Calculated properties

- gas-phase reaction Hf(MeCp)I3 → Hf(MeCp)I2 + I: ωB97M(2)//PBE0-D3(BJ) (remark: not checked against measurements) BDE at 298 K 346.2 kJ/mol
- gas-phase reaction GaEt3(CO) → GaEt3 + CO: ωB97M(2)//PBE0-D3(BJ) (remark: this method missed its lab check) BDE at 298 K 19.7 kJ/mol
- gas-phase reaction LaCl2(OiPr) → LaCl2 + OiPr: r2SCAN-D4//PBE0-D3(BJ) (remark: not checked against measurements) BDE at 298 K 475.5 kJ/mol
- the gas-phase reaction MoF5(hmds) → MoF5 + hmds, hmds: bis(trimethylsilyl)amido: PBE0-D3(BJ) (remark: not checked against measurements) BDE at 298 K 230.4 kJ/mol, reaction entropy at a temperature of 298 K and a pressure of 1 bar 241 J/(mol K)
- gas-phase reaction AlBr3(NH3) → AlBr3 + NH3: ωB97M(2)//PBE0-D3(BJ) (remark: this method missed its lab check) BDE at 298 K 151.1 kJ/mol
- gas-phase reaction ZnEt2(NHMe2) → ZnEt2 + HNMe2: PBE0-D3(BJ) (remark: not checked against measurements) BDE at 298 K 41.4 kJ/mol, reaction entropy at a temperature of 298 K and a pressure of 1 bar 161 J/(mol K)
- gas-phase reaction SiH2F2 → SiHF2 + H: ωB97M-V//PBE0-D3(BJ) BDE at 298 K 403.8 kJ/mol, reaction Gibbs free energy at 298 K and 1 bar 367 kJ/mol, reaction Gibbs free energy at 500 K and 1 bar 341 kJ/mol, reaction Gibbs free energy at 700 K and 1 bar 314 kJ/mol
- gas-phase reaction AlMe2Cl → AlMe2 + Cl: ωB97M-V//PBE0-D3(BJ) (remark: not checked against measurements) BDE at 298 K 522.2 kJ/mol, reaction Gibbs free energy at 298 K and 1 bar 484 kJ/mol, reaction Gibbs free energy at 500 K and 1 bar 458 kJ/mol, reaction Gibbs free energy at 700 K and 1 bar 432 kJ/mol
- gas-phase reaction GeMe3(OiPr) → GeMe3 + OiPr: ωB97M-V//PBE0-D3(BJ) (remark: not checked against measurements) BDE at 298 K 393.5 kJ/mol, reaction Gibbs free energy at 298 K and 1 bar 340 kJ/mol, reaction Gibbs free energy at 500 K and 1 bar 301 kJ/mol, reaction Gibbs free energy at 700 K and 1 bar 263 kJ/mol
- the gas-phase reaction WF6(thf) → WF6 + THF, thf: tetrahydrofuran: PBE0-D3(BJ) (remark: this method missed its lab check) BDE at 298 K 13.5 kJ/mol, reaction entropy at a temperature of 298 K and a pressure of 1 bar 170 J/(mol K)
- the gas-phase reaction W(NMe2)5 → W(NMe2)4 + NMe2: PBE0-D3(BJ) (remark: not checked against measurements) BDE at 298 K 187.2 kJ/mol, reaction entropy at a temperature of 298 K and a pressure of 1 bar 207 J/(mol K)
- gas-phase reaction Hf(NH2)(NMe2)3 → Hf(NH2)(NMe2)2 + NMe2: CCSD(T)//PBE0-D3(BJ) (remark: not checked against measurements) BDE at 298 K 392.7 kJ/mol
- gas-phase reaction ZrCl4(SMe2) → ZrCl4 + Me2S: r2SCAN-D4//PBE0-D3(BJ) (remark: not checked against measurements) BDE at 298 K 72.0 kJ/mol
- the gas-phase reaction AlH3(NCMe) → AlH3 + MeCN, NCMe: acetonitrile: PBE0-D3(BJ) (remark: this method missed its lab check) BDE at 298 K 91.2 kJ/mol, reaction entropy at a temperature of 298 K and a pressure of 1 bar 124 J/(mol K)
- gas-phase reaction NbCl5 → NbCl4 + Cl: r2SCAN-D4//PBE0-D3(BJ) (remark: not checked against measurements) BDE at 298 K 304.2 kJ/mol
- gas-phase reaction ZrCl4(CO) → ZrCl4 + CO: r2SCAN-D4//PBE0-D3(BJ) (remark: not checked against measurements) BDE at 298 K 26.2 kJ/mol